Calculated properties

| crystal | space group | system | functional | remark | result |
|---|---|---|---|---|---|
| alpha-quartz SiO2 | P3221 | B on Si's site next to P on Si's site, net spin 0 μB at charge 0 and 1 μB at charge -1, in a metastable form at charge 0 | r²SCAN | one charge is never the lowest (negative U); from an extrapolated curve; such values missed their lab check | ΔE_rel at q = -1, initial geometry q = 0 3.55 eV; electron–phonon coupling strength (Huang–Rhys factor) in charge state -1, from the geometry of charge state 0 78 |
| wurtzite aluminium nitride | P6_3mc | substitutional C impurity at the Al site (C_{Al}), net spin 1 μB at charge +2 and 0 μB at charge +1 | HISS | from an extrapolated curve; such values missed their lab check | ΔE_rel at q = +2, initial geometry q = +1 2.95 eV |
| sapphire (aluminum(III) oxide) | - | substitutional C impurity at the Al site (C_{Al}), net spin 0 μB at charge +1 and 1 μB at charge 0 | HISS | such values missed their lab check | ΔE_rel at q = +1, initial geometry q = 0 2.30 eV; electron–phonon coupling strength (Huang–Rhys factor) in charge state +1, from the geometry of charge state 0 26; effective phonon energy at charge +1, +1/0 configuration coordinate 86 meV; ΔE_rel at q = 0, initial geometry q = +1 1.94 eV; electron–phonon coupling strength (Huang–Rhys factor) in charge state 0, from the geometry of charge state +1 23; effective phonon energy at charge 0, +1/0 configuration coordinate 80 meV |
| cubic diamond (carbon) | - | substitutional Co (Co_{C}), net spin 2 μB at charge -1 and 3 μB at charge -2 | DD-r²SCAN | such values missed their lab check | ΔE_rel at q = -1, initial geometry q = -2 0.22 eV; electron–phonon coupling strength (Huang–Rhys factor) in charge state -1, from the geometry of charge state -2 3.9; effective phonon energy at charge -1, -1/-2 configuration coordinate 56 meV; ΔE_rel at q = -2, initial geometry q = -1 0.23 eV; electron–phonon coupling strength (Huang–Rhys factor) in charge state -2, from the geometry of charge state -1 4.0; effective phonon energy at charge -2, -1/-2 configuration coordinate 57 meV |
| monoclinic HfO2 | P21/c | Si on Hf's site next to W on Hf's site, net spin 1 μB at charge -1 and 2 μB at charge -2, in a metastable form at charge -1 | DD-r²SCAN | may be a broken-symmetry spin state; a lower electronic state was found; such values missed their lab check | ΔE_rel at q = -1, initial geometry q = -2 1.37 eV; electron–phonon coupling strength (Huang–Rhys factor) in charge state -1, from the geometry of charge state -2 37; effective phonon energy at charge -1, -1/-2 configuration coordinate 32 meV; ΔE_rel at q = -2, initial geometry q = -1 1.48 eV; electron–phonon coupling strength (Huang–Rhys factor) in charge state -2, from the geometry of charge state -1 49; effective phonon energy at charge -2, -1/-2 configuration coordinate 26 meV |
| anatase titanium(IV) oxide | - | substitutional Zn impurity at the Ti site (Zn_{Ti}), net spin 1 μB at charge +1 and 0 μB at charge 0 | HISS | the same atoms are lower as another defect; such values missed their lab check | ΔE_rel at q = +1, initial geometry q = 0 1.62 eV; electron–phonon coupling strength (Huang–Rhys factor) in charge state +1, from the geometry of charge state 0 36; effective phonon energy at charge +1, +1/0 configuration coordinate 40 meV; ΔE_rel at q = 0, initial geometry q = +1 1.70 eV; electron–phonon coupling strength (Huang–Rhys factor) in charge state 0, from the geometry of charge state +1 35; effective phonon energy at charge 0, +1/0 configuration coordinate 45 meV |
| 3C-carborundum | - | substitutional Pt impurity at the Si site (Pt_{Si}), net spin 0 μB at charge +2 and 1 μB at charge +1 | HISS | the same atoms are lower as another defect; such values missed their lab check | ΔE_rel at q = +2, initial geometry q = +1 0.30 eV; electron–phonon coupling strength (Huang–Rhys factor) in charge state +2, from the geometry of charge state +1 5.2; effective phonon energy at charge +2, +2/+1 configuration coordinate 49 meV; ΔE_rel at q = +1, initial geometry q = +2 0.32 eV; electron–phonon coupling strength (Huang–Rhys factor) in charge state +1, from the geometry of charge state +2 5.2; effective phonon energy at charge +1, +2/+1 configuration coordinate 52 meV |
| zinc-blende gallium monoarsenide | - | substitutional Ta impurity at the Ga site (Ta_{Ga}), net spin 0 μB at charge +2 and 1 μB at charge +1 | DD-r²SCAN | such values missed their lab check | ΔE_rel at q = +2, initial geometry q = +1 0.11 eV; electron–phonon coupling strength (Huang–Rhys factor) in charge state +2, from the geometry of charge state +1 5.0; effective phonon energy at charge +2, +2/+1 configuration coordinate 21 meV; ΔE_rel at q = +1, initial geometry q = +2 0.11 eV; electron–phonon coupling strength (Huang–Rhys factor) in charge state +1, from the geometry of charge state +2 4.9; effective phonon energy at charge +1, +2/+1 configuration coordinate 22 meV |
| HfZrO4 (hafnium zirconate) | Pc | substitutional Al impurity at the Zr site (Al_{Zr}), net spin 2 μB at charge +1 and 1 μB at charge 0 | r²SCAN | the same atoms are lower as another defect; one charge would lose its carrier to a band; from an extrapolated curve; such values missed their lab check | ΔE_rel at q = +1, initial geometry q = 0 0.76 eV; electron–phonon coupling strength (Huang–Rhys factor) in charge state +1, from the geometry of charge state 0 25 |
| beta-trisilicon tetranitride | - | Mg-Si pair (Mg_{Si}–Si_{N}), on the N site with 3 Si neighbours at a mean 1.74 Å, net spin 0 μB at charge -1 and 1 μB at charge -2, in a metastable form at charge -1 | DD-r²SCAN | such values missed their lab check | ΔE_rel at q = -1, initial geometry q = -2 1.11 eV; electron–phonon coupling strength (Huang–Rhys factor) in charge state -1, from the geometry of charge state -2 27; effective phonon energy at charge -1, -1/-2 configuration coordinate 36 meV; ΔE_rel at q = -2, initial geometry q = -1 1.63 eV; electron–phonon coupling strength (Huang–Rhys factor) in charge state -2, from the geometry of charge state -1 43; effective phonon energy at charge -2, -1/-2 configuration coordinate 34 meV |
| β-gallium sesquioxide | C2/m | substitutional Co impurity at the Ga site (Co_{Ga}), on the Ga site with 6 O neighbours at a mean 2.00 Å, net spin 2 μB at charge 0 and 3 μB at charge -1, in a metastable form at charge 0 | DD-r²SCAN | a lower electronic state was found; such values missed their lab check | ΔE_rel at q = 0, initial geometry q = -1 1.15 eV; electron–phonon coupling strength (Huang–Rhys factor) in charge state 0, from the geometry of charge state -1 21; effective phonon energy at charge 0, 0/-1 configuration coordinate 49 meV; ΔE_rel at q = -1, initial geometry q = 0 1.25 eV; electron–phonon coupling strength (Huang–Rhys factor) in charge state -1, from the geometry of charge state 0 25; effective phonon energy at charge -1, 0/-1 configuration coordinate 46 meV |
| hexagonal gallium mononitride | - | B-Li pair (B_{Ga}–Li_{Ga}), net spin 1 μB at charge -1 and 0 μB at charge -2 | r²SCAN | from an extrapolated curve; such values missed their lab check | ΔE_rel at q = -1, initial geometry q = -2 0.44 eV; electron–phonon coupling strength (Huang–Rhys factor) in charge state -1, from the geometry of charge state -2 9.0 |
| diamond cubic elemental silicon | - | Pt-C pair (Pt_{Si}–C_{i}), net spin 0 μB at charge 0 and 1 μB at charge -1, in a metastable form at charge 0 | r²SCAN | the same atoms are lower as another defect; a lower electronic state was found; such values missed their lab check | ΔE_rel at q = 0, initial geometry q = -1 0.25 eV; electron–phonon coupling strength (Huang–Rhys factor) in charge state 0, from the geometry of charge state -1 13; effective phonon energy at charge 0, 0/-1 configuration coordinate 20 meV; ΔE_rel at q = -1, initial geometry q = 0 0.22 eV; electron–phonon coupling strength (Huang–Rhys factor) in charge state -1, from the geometry of charge state 0 10; effective phonon energy at charge -1, 0/-1 configuration coordinate 21 meV |
| tetragonal strontium titanium trioxide | - | substitutional Mn impurity at the Ti site (Mn_{Ti}), net spin 4 μB at charge -1 and 5 μB at charge -2 | HSE06 | depends on the cell's size; may include a distortion of the host itself; such values missed their lab check | ΔE_rel at q = -1, initial geometry q = -2 1.33 eV; electron–phonon coupling strength (Huang–Rhys factor) in charge state -1, from the geometry of charge state -2 33; effective phonon energy at charge -1, -1/-2 configuration coordinate 35 meV; effective phonon energy at charge -2, -1/-2 configuration coordinate 35 meV; PL FWHM (0 K, hole capture, initial charge -2) 0.58 eV |
| rhombohedral lanthanum aluminium oxide | R-3c | substitutional Ni impurity at the Al site (Ni_{Al}), net spin 1 μB at charge 0 and 2 μB at charge -1 | HSE06 | such values missed their lab check | ΔE_rel at q = 0, initial geometry q = -1 1.16 eV; electron–phonon coupling strength (Huang–Rhys factor) in charge state 0, from the geometry of charge state -1 27; effective phonon energy at charge 0, 0/-1 configuration coordinate 37 meV; ΔE_rel at q = -1, initial geometry q = 0 1.31 eV; electron–phonon coupling strength (Huang–Rhys factor) in charge state -1, from the geometry of charge state 0 30; effective phonon energy at charge -1, 0/-1 configuration coordinate 38 meV |
| ZrSiO4 | I41/amd | vacancy of O, net spin 0 μB at charge 0 and 1 μB at charge -1 | DD-r²SCAN | such values missed their lab check | ΔE_rel at q = 0, initial geometry q = -1 0.89 eV; electron–phonon coupling strength (Huang–Rhys factor) in charge state 0, from the geometry of charge state -1 17; effective phonon energy at charge 0, 0/-1 configuration coordinate 43 meV; ΔE_rel at q = -1, initial geometry q = 0 0.86 eV; electron–phonon coupling strength (Huang–Rhys factor) in charge state -1, from the geometry of charge state 0 17; effective phonon energy at charge -1, 0/-1 configuration coordinate 41 meV |